Calculated properties

Compound  Symmetry  System  Theory  Near-Fermi-level density of states (DOS, window half-width ≈ 0.2 eV) [states/eV per atom]  avg. Fermi velocity v_F [10⁵ m/s]
VW  Cmme  on the lattice of TaW  r²SCAN  1.075  3.645
Mo2Si  I4/mmm  -  rVV10  0.727  3.919